Simulation summary

[RPBE] Zn substituting for Ni at the Σ9 (221)[1-10] symmetric tilt grain boundary in CsCl-type NiAl, one solute atom per 0.74 nm² (remark: not checked against measurements): E_seg at the most stable segregation site, relative to a substitutional site in bulk NiAl (negative if bound) = -0.72 eV
[r2SCAN meta-GGA] Mn substituting for Ni at the coincidence interface of NiAl(110) with Ru(0001), substituting on the most compressed Ni site, one solute atom per 0.93 nm², matched at 8:15 surface cells, rotated by 30°, Ru strained by -0.2% and -2.2% (remark: not checked against measurements; an idealized interface, with no sites tried inside the Ru): segregation energy E_seg (zero: solute substituting in bulk NiAl, negative: bound) = -0.08 eV
[r2SCAN+rVV10] Ru_Ni at the CSL interface between NiAl(110) and bilayer graphene, 1 solute atom/1.04 nm², supercell matching 9:20 surface cells, rotation θ = 30°, ε(graphene) = 0.8%, -1.2% (remark: not checked against measurements; an idealized interface, with no sites tried inside the graphene): E_seg at the most stable segregation site, relative to a substitutional site in bulk NiAl (negative if bound) = 0.09 eV